Computed values

According to HSE06 on r2SCAN geometries, HfO2 (space group P21/c, monoclinic) (laterally constrained uniaxial deformation normal to (100), baddeleyite structure, a < b < c, monoclinic angle β = 100°) (remark: not checked against measurements; in r2SCAN an instability sets in before the peak) has an estimated ideal uniaxial strength with fixed lateral dimensions (stress at the r2SCAN peak strain) of 32.8 GPa.

According to RPBE//rev-vdW-DF2, cyclo[C(CH2CH3)(SiH)CHCHCHCH](ad) → C2H5C5H4(ad) + SiH(ad) on NiSi2(111) (Si-terminated) (remark: no saddle, as the path falls straight to the products) has a maximum energy along the proposed reaction path, relative to the adsorbed reactant of 0.29 eV.